Computed values

formula	symmetry	case	theory	remark	⁹¹Zr quadrupole coupling constant CQ [MHz]	Voronoi spin population of the atom [electrons]
monoclinic ZrO2	P21/c	Hf on Zr's site next to interstitial O, charge +1, spin 1/2, about C1 symmetry, nucleus: Zr with 8 O at 2.07 to 2.58 Å, 2.58 Å from the atom with the most spin	r2SCAN on HSE06 geometries	this charge is never the stable one	-26.3	-0.004